First-principles data

## a-InGaZnO$_{4}$ at a low density of 5.24 g/cm³, In atom (bonded to 6 O; 3.82 Å from the defect) at an O vacancy (charge 0; the missing O was bonded to 2 In and 1 Zn; nearest metals In at 1.6 Å, In at 1.7 Å, Zn at 2.2 Å, Ga at 3.2 Å and Zn at 3.3 Å)
LAK on r2SCAN geometries results
remark: such values missed their lab check, which had only other elements; a learned potential made the glass
¹¹⁵In NQCC (C_Q): 89 MHz